Simulation summary

1. H_i in a-In-Zn-O (In:Zn = 1:1), realization no. 3 of the 162-atom cell, electron chemical potential at the CBM, atomic reference ½H2: HISS (remark: a learned potential made the glass; the activation energy is too high, to judge by measurements) lowest formation energy plus long-range migration barrier (charge +1) 0.12 eV
2. amorphous-Al2O3/bixbyite-In2O3(001) stack, O atom (bonded to 1 Fe at 2.07 Å and 3 In at 2.16 to 2.20 Å; bonded to the added Fe; 5.1 Å into the bixbyite In2O3 from the interface) at Fe on In's site with added H (charge +1; spin moment 5 μB; 3.8 Å into the bixbyite In2O3 from the interface) in a stack: r2SCAN ΔSCF on HSE06 geometries (remark: atoms' shifts narrowly missed their lab check; one small model of the interface; the mean of any spin-split line) core-level O 1s binding-energy shift (relative to the mean line inside the bixbyite In2O3 without the defect) 0.48 eV
3. one carbon atom adsorbed on a 1T-phase HfS2 monolayer: rev-vdW-DF2 (remark: not checked against measurements; the adatom is metastable, as it's lower once it enters or rearranges the surface) adsorption energy from the free atom (negative if bound) -3.576 eV
4. amorphous oxide of Ga and Zn in the atomic ratio 1:2, O atom (neighbours Ga at 1.86 Å (which has 4 O), Zn at 2.02 Å (3 O), Zn at 2.03 Å (5 O), Zn at 2.15 Å (4 O); 2.67 Å from the defect) at an O vacancy (charge 0; the missing O was bonded to 1 Ga and 3 Zn; nearest metals Zn at 1.5 Å, Ga at 1.7 Å, Zn at 2.2 Å, Zn at 2.2 Å and Zn at 3.3 Å): LAK on r2SCAN geometries (remark: such values missed their lab check; a learned potential made the glass) quadrupole coupling C_Q of ¹⁷O 3.23 MHz, field-gradient asymmetry η 0.63
5. 4H-SiC (space group P63mc), Al on Si's site next to Al on Si's site, in its lowest form at each charge: r²SCAN (remark: the pair may not be bound; not checked against measurements) relaxation volume (charge -2, Fermi level at the valence band top) 7.6 Å³, relaxation volume (charge -2, Fermi level at the conduction band bottom) 6.9 Å³, slope of the formation energy with tensile biaxial strain in the (001) plane (charge -2, Fermi level at the valence band top) -141 meV/%, slope of the formation energy with tensile strain under uniaxial stress along [100] (charge -2, Fermi level at the valence band top, minimum over orientations) -57 meV/%, slope of the formation energy with tensile strain under uniaxial stress along [100] (charge -2, Fermi level at the valence band top, maximum over orientations) -55 meV/%
6. Si on Ga's site with added H near the interface of Si3N4 on the polar faces of GaN, Ga-face GaN(0001)/Si3N4, interface no. 1, 5.9 Å on the GaN side: HISS (remark: one site in one model; the passivant doesn't stay bonded at the defect; not checked against measurements) passivation reaction energy (negative if exothermic) exchanging atoms with H2 molecules (Fermi level at mid-gap of GaN) 1.10 eV
7. gas-phase dissociative electron attachment e⁻ + Te(OH)(OtBu) → Te(OtBu)⁻ + OH: r2SCAN-D4//ωB97X-D3(BJ) (remark: not checked against measurements) thermochemical threshold energy at 0 K 1.01 eV
8. H_i in a-In-Ga-O (In:Ga = 1:1), 180-atom model no. 1: DD-PBE0 + transition-state theory with r2SCAN prefactors (remark: a learned potential made the glass; the activation energy is too high, to judge by measurements) log10 of the defect's diffusivity in cm²/s (charge +1, at 100 °C) -19.5, log10 of the defect's diffusivity in cm²/s (charge +1, at 200 °C) -15.5, log10 of the defect's diffusivity in cm²/s (charge +1, at 300 °C) -13.0, log10 of the defect's diffusivity in cm²/s (charge +1, at 400 °C) -11.4
9. trimethylsilylated α-cristobalite SiO2(101), with 2.4 OSiMe3 and 2.4 OH per nm², reaction O-H* + InMe3 → O-InMe2* + CH4 (first ligand exchange), in-plane supercell area of 1.63 nm²: r2SCAN+rVV10 (remark: charges from the smooth valence density) Bader charge of the reacting O atom at the transition state -1.48 e, Bader charge of the reacting H atom at the transition state 0.50 e, Bader charge of the reacting In atom at the transition state 1.32 e, Bader charge of the reacting C atom at the transition state -0.55 e
10. Ru(chd)(CO)3 adsorbed on Ru(10-15), chd: 1,3-cyclohexadiene: detailed balance with unit sticking on rev-vdW-DF2 (remark: this method missed its lab check on binding energies; some starts fell apart, so it may be short-lived) log10 of the desorption rate constant in s⁻¹ (200 °C) -27.5, log10 of the desorption rate constant in s⁻¹ (300 °C) -19.3, log10 of the desorption rate constant in s⁻¹ (400 °C) -13.6
11. gas-phase reaction Hf(iPr)(OMe)3 → Hf(OMe)3 + iPr: PBE0-D3(BJ) (remark: not checked against measurements) reaction entropy at 298 K and 1 bar 193 J/(mol K)
12. Ge(100)-(2×1) with two H atoms per dimer, one at each end, C atom (in C2H6In; bonded to 3 H and In; one of 2 alike) of reacted InMe3 (split into C2H6In (on Ge) and CH3 (on Ge)), 0.78 nm⁻² coverage: r2SCAN+rVV10 (remark: other products may be lower) bond length C-H 1.09 Å, bond length C-In 2.17 Å, height above the adsorbate-free surface's top heavy atom 3.8 Å
13. cubic Sc2O3 (space group Ia-3), C at an interstitial site: r²SCAN (remark: this charge state isn't settled) Bader charge of the C atom (defect charge -1) -0.50 e, Bader charge of the C atom (defect charge -2) -0.90 e
14. Mo_6 on clean Si(100)-p(2×2) with buckled dimers, most stable configuration found, no reaction with the surface: HSE06+D3(BJ)//r2SCAN+rVV10 (remark: the same calculation in r2SCAN+rVV10 missed its lab check; may include a change of the surface itself; an atom lies within the surface; rests on an intact structure that is metastable against reacting with the surface; the heaped form may be barely stable, or a saddle) binding energy per atom against free atoms (positive if bound) 4.63 eV, energy to split into adsorbed clusters of 4 and 2 atoms 0.33 eV
15. SiH3Cl* → SiH2Cl* + H* on Si-terminated tetragonal WSi2(112) with 9.6 preadsorbed Si atoms/nm², in-plane cell area 1.24 nm²: r2SCAN+rVV10//rev-vdW-DF2 (remark: the same calculation in rev-vdW-DF2 missed its lab check on clean surfaces' barriers; the surface itself rearranges; the clean surface's value is doubtful) energy of the transition state less that on the clean surface, both relative to the gas -0.18 eV
16. hydroxylated α-Al2O3(0001), with 15.3 bridging OH per nm², band of the C-C stretch of CH3 bonded to C (mixed with the C-C stretch of CH2 bonded to C and Si; one mode per cell) at the reacting site after the step O-H* + Si(nPr)Cl3 → O-Si(nPr)Cl2* + HCl, 1.4 nm² cell: r2SCAN+rVV10 (remark: the product may have lower forms) mean length of the stretching bonds 1.524 Å, Cartesian force constant between the bond's two atoms (along the bond) 18.4 eV/Å², share of the named motion in the band 58 %
17. otherwise unpassivated InN(10-10) surface, reaction C2H5* + H* → C2H6(g) (recombinative desorption) at two top atoms that face each other across a trough (In-C2H5 and N-H), A = 1.61 nm² per surface cell: r2SCAN+rVV10 (remark: not checked against measurements) reaction energy (to the separated products) 1.20 eV, reaction energy (to the adsorbed products, before desorption) 0.80 eV, desorption energy of the gaseous product 0.40 eV
18. amorphous oxide of In and Ga in the atomic ratio 2:1, In atom (bonded to 6 O at 2.10 to 2.27 Å), non-defective cell, melt-quench realization 5: HSE06 on r2SCAN geometries (remark: such values missed their lab check, which had only other elements; a learned potential made the glass) quadrupole coupling C_Q of ¹¹⁵In 238 MHz
19. polar orthorhombic (Pca21) HfO2 with Sc on 6.25% of the cation sites and compensating vacancies on 1.56% of the O sites, clamped to the polar phase's (001) plane at +3% biaxial strain, in its own lowest orientation, one quasi-random Hf30Sc2O63 cell: LDA (remark: not checked against measurements) computed band gap (counting any defect levels) 3.52 eV
20. amorphous oxide of Ga and Zn in the atomic ratio 5:1, Ga atom (neighbours O at 1.90, 1.92, 2.00 and 2.00 Å; H at 1.61 Å; nearest metal Ga at 2.93 Å; 1.61 Å from the defect) at an O vacancy with one H 2.1 Å away (charge -1; as H on metal; the missing O was bonded to 3 Ga; the metals nearest to the vacant site are Ga at 1.5 Å, Ga at 1.6 Å, Ga at 2.1 Å, Ga at 3.2 Å and Zn at 3.3 Å): r2SCAN ΔSCF (remark: not checked against measurements; a learned potential made the glass; metals trap two of the electrons; without the cell's charged background, about 0.2 eV higher per unit of positive charge) core-level Ga 2p binding-energy shift (relative to its element's mean in the defect-free film) -0.21 eV
21. reconstructed bare monoclinic HfO2(001) with O then replaced by 2 F at 11.4 per nm², recoil ejection of HfF from the surface, outward-normal kick to the whole HfF group incl. shared ligands, 2 Hf-O, 4 Hf-F and 1 F-Hf bonds to the surface, Hf 1.22 Å below the highest atom, 1.06 nm² cell, 0 K, one trajectory, 20.23 eV recoil, departing fragment = kicked atoms plus ligands that stayed on them, minus any that broke away: r2SCAN molecular dynamics (remark: may be off, as the trajectory didn't conserve energy well) magnetic moment within the departing fragment's atomic spheres (at 131.63 fs) 0.00 μB, magnetic moment within the departing fragment's atomic spheres (at 159.53 fs) 0.00 μB, magnetic moment within the departing fragment's atomic spheres (at 192.32 fs) 0.00 μB, magnetic moment within the departing fragment's atomic spheres (at 231.48 fs) 0.00 μB, magnetic moment within the departing fragment's atomic spheres (at 271.25 fs) 0.00 μB, magnetic moment within the departing fragment's atomic spheres (at 310.25 fs) 0.00 μB
22. thermal ALD of NiSi on Ni/Si-terminated NiSi(010) (axes b < a < c) from Ni(EtCp)2, then Si2Cl6, then H2, doses: 10 Pa for 2 s then 100 Pa for 10 s then 100 Pa for 10 s, with 5 s purges: a mean-field microkinetic model on RPBE//rev-vdW-DF2 (worse than guessing on published processes) (remark: this model missed its lab check; may include a sideways shift of the top layer, which this method favours; growth from the precursor alone may be false; the model has no sink for the precursor's carbon, so any that stays limits growth; no growth of NiSi; that may be false, as this functional puts deposition too far uphill) net Ni growth per cycle (100 °C) 0.00 atoms/nm², net Si growth per cycle (100 °C) 0.00 atoms/nm², net Ni growth per cycle (200 °C) 0.00 atoms/nm², net Si growth per cycle (200 °C) 0.00 atoms/nm², net Ni growth per cycle (300 °C) 0.00 atoms/nm², net Si growth per cycle (300 °C) 0.00 atoms/nm²
23. the reaction COOH* → CO* + OH* on Si-terminated ZrSi2(021) (axes c < a < b): optB88-vdW//rev-vdW-DF2 (remark: not checked against measurements) reaction energy (each species adsorbed separately) -0.81 eV
24. amorphous In-Ga-Zn oxide (In:Ga:Zn = 3:2:1), In atom (bonded to 6 O at 2.14 to 2.28 Å), defect-free, quenched sample 7: r²SCAN (remark: such values missed their lab check, which had only other elements; a learned potential made the glass) quadrupole coupling C_Q of ¹¹⁵In -132 MHz, field-gradient asymmetry η 0.79